Computed values

Task: estimate the RPBE ΔSCF on r2SCAN+rVV10 geometries result for a W atom (in ClW; bonded to Cl, and to 4 Mo of the surface) of reacted WCl5 (split into ClW (on Mo) and 4 × Cl (on Mo)) on clean (110) surface of molybdenum (0.89 nm⁻² coverage) (remark: not checked against measurements; other products may be lower; less sure for a transition metal in a compound).
Answer: work-function-corrected W 4f7/2 binding energy shift vs. W with 6 bonded F neighbours in WF<sub>6</sub> vapour (Φ of the adsorbate-free surface added) -9.78 eV

Q: What does r2SCAN+rVV10 give for polar orthorhombic (Pca21) ZrO2 with uncompensated vacancies on 3.12% of the O sites (stress-free, Zr32O62 cell, single domain, axis 1 the long one and 3 along the polarization as counted from fluorite) (remark: not checked against measurements)?
A: The piezoelectric tensor element e33 is -2.02 C/m², the piezoelectric tensor element e31 is -1.49 C/m², the piezoelectric tensor element e32 is -1.84 C/m², the piezoelectric tensor element e15 is -0.23 C/m² and the piezoelectric tensor element e24 is 0.71 C/m².

Q: What does rev-vdW-DF2 give for Al(Me-amd)(CH<sub>3</sub>)<sub>2</sub>* on mixed Al/Ni-terminated NiAl(110) (Me-amd: N,N'-dimethylacetamidinate) (remark: this method missed its lab check on binding energies)?
A: The harmonic ΔG<sub>ads</sub> at 200 °C, 10 Pa is 0.32 eV, the harmonic ΔG<sub>ads</sub> at 300 °C, 10 Pa is 0.67 eV and the harmonic ΔG<sub>ads</sub> at 400 °C, 10 Pa is 1.01 eV.

Q: What does PBEsol on HSE06 geometries give for cobalt replacing indium in cubic In<sub>2</sub>O<sub>3</sub> (charge 0, spin 2, on the In site with 6 O at a mean 2.18 Å, about S6 symmetry, nucleus: O with 4 In at 2.14 to 2.21 Å, 4.52 Å from the atom with the most spin, mean of 6 alike)?
A: The isotropic ¹⁷O hyperfine constant A<sub>iso</sub> is -0.54 MHz, the anisotropic ¹⁷O hyperfine coupling constant b (A∥ = a + 2b) is -0.39 MHz, the electric quadrupole interaction constant eQV_zz/h of O-17 is 1.26 MHz and the N↑ − N↓ in the atom's Voronoi cell is 0.009 electrons.